## gaseous Sb(vinyl)2, name: divinylantimony
G0W0@ωB97X-D3(BJ)//ωB97X-D3(BJ) results
remark: not checked against measurements
ionization energy of occupied level 1, counted from the highest, degenerate levels grouped: 7.3 eV
ionization energy of occupied level 2, counted from the highest, degenerate levels grouped: 9.4 eV
ionization energy of occupied level 3, counted from the highest, degenerate levels grouped: 9.6 eV
ionization energy of occupied level 4, counted from the highest, degenerate levels grouped: 10.1 eV
ionization energy of occupied level 5, counted from the highest, degenerate levels grouped: 10.5 eV
ionization energy of occupied level 6, counted from the highest, degenerate levels grouped: 10.6 eV

## baddeleyite (ZrO₂), Nb_Zr center, total spin moment of 1 μB in the 0 charge state and 2 μB in the -1 charge state
DFT (r2SCAN) results
remark: this method missed its lab check
transition level ε(0/-1) measured from the VBM: 3.71 eV
transition level ε(0/-1) measured down from the CBM: 0.44 eV

## pre-reaction adduct for gas-phase formation of Mo(OSiH₃)Cl₄ and HCl from MoCl₅ and SiH₃OH, doublet; second reactant: a molecular model of a lone silanol, in its smallest model; surface modeled: silica
PW6B95-D3(BJ)//ωB97X-D3(BJ) results
remark: not checked against measurements
H_rel (298 K, separated reactants as zero): -56.9 kJ mol⁻¹

## C (Fd3̄m, no. 227), (As_C + Cᵢ) complex, charge -1, Cs symmetry, local vibrational mode: the 5th highest of 5 found about its light atoms, mostly of atoms other than the defect's C
DFT (r2SCAN) results
remark: the defect has a further local mode, which wasn't calculated
change in harmonic wavenumber when the defect's carbon-12 atom is replaced by carbon-13: -1.6 cm^-1